DFT results

Task: estimate the DFT-r2SCAN result for FeCo3 [Immm].
Answer: unscreened Drude plasma energy 7.53 eV, minimum Drude plasma frequency over polarization directions 7.14 eV, energy of the lowest plasmon mode 15.58 eV, −ε_1/ε_2 at 633 nm 0.07, opaque-surface solar absorptance α_sol 32 % and light transmittance τ_v of a 10 nm layer 27 %